DFT results

amorphous SiO2 surface with an OH density of 4.1 nm⁻², H2 adsorbed on a full inhibitor layer of 1,2,4-triazole (bound by triazole + OH* → C2H2N3* + H2O; 3.4 per nm²), 1.45 nm² cell by transition-state theory on ωB97M-V//r²SCAN+rVV10 (remark: r2SCAN+rVV10 missed its lab check on layers' densities and losses; one patch of a glass that a learned potential made; the slab has a lower form) → common logarithm of k_des in s⁻¹ for the molecularly adsorbed species leaving intact at 450 °C 13.2